DFT results

compound & system & theory & remark & reaction energy per molecule relative to the uncoated surface and gas-phase molecules (negative = favorable) [eV] \\
\hline
bare tetragonal SrTiO3(001), SrO-ended & ordered monolayer of the amine C18H39N (R-NH2 → RNH2*, R = octadecyl), coverage 4.95 molecules nm⁻², 3 per surface cell & r2SCAN+rVV10 on rev-vdW-DF2 geometries & not checked against measurements & -2.28 \\